Task: estimate the transition-state theory on r2SCAN+rVV10 result for one CO2 molecule in GeS2 in non-crystalline form (single-cell bottleneck, center-to-nearest-atom distance 1.87 Å in the pristine glass, closest approach 2.87 Å between O and S) (remark: not checked against measurements; a learned potential made the glass; uncertain by an order of magnitude or more; a real film may be far more permeable).
Answer: log₁₀ gas permeability in mol·m/(m²·s·Pa), that cell, dilute limit, 200 °C -20.6 and log₁₀ gas permeability in mol·m/(m²·s·Pa), that cell, dilute limit, 400 °C -19.0

Task: estimate the PBEsol on r2SCAN geometries result for Sb diffusion by exchange with a vacancy in cubic AuAl2 (purple gold) (space group Fm-3m, #225) (substitutional on the Al site, paired with an Al vacancy, chemical potentials limited by the elemental phases or spontaneous vacancy formation, competing compounds neglected) (remark: the same calculation in r2SCAN missed its lab check; diffusion in real samples may be far faster).
Answer: diffusion activation energy at the equilibrium vacancy concentration under Au-rich conditions 1.78 eV and diffusion activation energy at the equilibrium vacancy concentration under Al-rich conditions 2.46 eV

Q: What does HSE06 ΔSCF give for an O atom (bonded to 1 Al at 1.80 Å and 3 Hf at 2.21 to 2.33 Å; 2.6 Å from the defect's centre; 1.5 Å into the amorphous HfO2 from the interface) at interstitial H (charge -1; 0.1 Å into the amorphous HfO2 from the interface) in a stack of amorphous HfO2/amorphous Al2O3 heterostructure (remark: atoms' shifts narrowly missed their lab check; one small model of the interface; includes a wider rearrangement of the stack)?
A: The ΔEB(O 1s) referenced to the average line position inside the a-HfO2 layer without the defect is 0.34 eV.

Task: estimate the RPBE on r2SCAN geometries result for Zr on Nb's site in NbN (space group P-6m2) (rich limits set by the pure elements or spontaneous vacancies, ignoring other compounds) (remark: not checked against measurements).
Answer: heat of solution of bulk zirconium at the Nb-rich limit -0.29 eV and heat of solution of bulk zirconium at the N-rich limit -2.20 eV

Task: estimate the r²SCAN result for (100) cleavage through a layer of interstitial H in cubic Mo (molybdenum) (space group Im-3m, #229) (5.03 H atoms/nm² (1 per 2 primitive surface cells), charge-neutral supercell, cleaved between atomic layers 1.58 Å apart, H on the relaxed cleavage surface) (remark: r2SCAN probably overstates the clean faces' magnetism).
Answer: workfunction (of the face with H) 4.63 eV

Q: What does HSE06 give for a Ga vacancy with 2 added H near the amorphous Al2O3/amorphous InGaZnO4 interface (at a depth of 2.2 Å in amorphous InGaZnO4 from interface 1) (remark: one site in one model; an unsure charge correction; the passivant doesn't stay bonded at the defect; includes a wider rearrangement of the stack; not checked against measurements)?
A: The energy required to remove 2 H as free atoms, with the charge staying at -1 is 8.75 eV and the Eb relative to 2 free H atoms (positive if bound), EF at the CBM of a-InGaZnO4 is 7.33 eV.

Task: estimate the r²SCAN result for an ordered alloy with Bi on 1 of 16 Ge sites in Ge (space group Fd-3m) (neutral Ge15Bi cell of symmetry F-43m, in tension along [111], other stresses relaxed).
Answer: separation of the neighboring germanium atoms pulled apart most under tensile loading to 11.2% strain 2.770 Å and separation of the neighboring germanium atoms pulled apart most under tensile loading to 11.9% strain 2.789 Å

Q: What does r2SCAN+rVV10//rev-vdW-DF2 give for Si2H6* dissociation to SiH3SiH2* and H* on the Ni/Si-terminated NiSi(111) surface at a preadsorbed PF3 coverage of 2.6 nm⁻² (simulation cell of 1.16 nm² in the surface plane) (remark: the same calculation in rev-vdW-DF2 missed its lab check on clean surfaces' barriers; the layer rearranges into a higher form than its reference, and a lower one may exist)?
A: The transition-state energy relative to the adsorbed reactant is 0.20 eV and the reverse activation energy relative to the separately adsorbed products is 1.73 eV.